Computed values

1. Ca4Mg3 (R-3): HSE06 density of states within about 0.4 eV of the Fermi level 0.723 states/eV per atom
2. chalcopyrite lithium aluminum telluride, (110) facet, 11.2 Å film: HSE06 surface energy 0.37 J/m2
3. Hf$_{2}$O (Pnnm), (010) facet, 8.5 Å film: GGA-PBEsol density of states within about 0.2 eV of the Fermi level 0.949 states/eV per atom
4. Cu$_{4}$NiSi$_{2}$S$_{7}$ (P1), Ge$_\text{Si}$, 1 in 4: HSE06 (remark: doubtful: it includes the strain energy of another functional's geometry) substitution energy 0.93 eV
5. CaTi$_{2}$IrO$_{8}$ (Cmmm): LAK density of states within about 0.4 eV of the Fermi level 0.409 states/eV per atom
6. SnGe2SiTe2S6 (P1): GGA-PBEsol density 3.800 g/cm³, mean distance to the nearest neighbour 2.274 Å, lattice constant a 5.676 Å, lattice constant b 5.985 Å, lattice constant c 9.539 Å, mean distance from Te to its 2 nearest neighbours 2.593 Å
7. InGa$_{5}$As$_{3}$Sb$_{3}$ (Pm), Pb$_\text{Ga}$ (site 5 of 5), 1 in 10: rev-vdW-DF2 calculated gap between filled and empty levels 0.000 eV
8. Y$_{6}$C$_{2}$N (C2/m): r2SCAN+SOC density of states within about 0.4 eV of the Fermi level 0.692 states/eV per atom
9. CoPt$_{2}$Rh$_{12}$ (I4/m): GGA-PBEsol volume 13.5 Å³/atom
10. Li$_{4}$SrBi$_{2}$ (R-3m), (11-20) facet, 9.5 Å film: HSE12+SOC ionization potential 3.65 eV
11. RhPt4 (R-3m), (10-11) surface, 9.5 Å film: GGA-PBEsol work function 5.58 eV
12. Sr$_{2}$NiH$_{5}$ (I4mm), (100) facet, 7.8 Å film: SOGGA density of states within about 0.2 eV of the Fermi level 0.298 states/eV per atom
13. SnS$_{2}$ (tin disulfide) (I-42d), (110) facet, 10.1 Å film: HSE06 ionization potential 7.32 eV [experimental value: SnS2 (P-3m1): ionisation energy 6.44 eV (single crystal, 300 K, slight surface contamination, possible band bending, XPS)]
14. YGaSe$_{2}$ (R-3m): WC (remark: doubtful: it includes the strain energy of another functional's geometry) formation energy -1.34 eV/atom
15. CsNaZnS$_{2}$ (C2/c), (001) facet, 8.2 Å film: GGA-PBEsol ionization potential 4.37 eV
16. Rb$_{2}$ZrCl$_{4}$Br$_{2}$ (C2/m), In$_\text{Zr}$, 1 in 4: HSE06 (remark: doubtful) net spin moment of the cell 1 μB